{"compound": "two-step (AB) thermal ALD of Ru on single-crystal Ru(0001), A = RuOF4, B = (CH3)3CNH2", "system": "doses: 10 Pa for 2 s then 100 Pa for 10 s, with 5 s purges", "method": "a mean-field microkinetic model on rev-vdW-DF2 (worse than guessing on published processes)", "remark": "this model missed its lab check; no growth of Ru, with solid RuO2 favoured; that may be false, as this functional puts deposition too far uphill; not yet steady; the outcome rests on a by-product's vapour pressure, which is very unsure", "net Ru growth per cycle at 100 °C [atoms/nm²]": 0.00}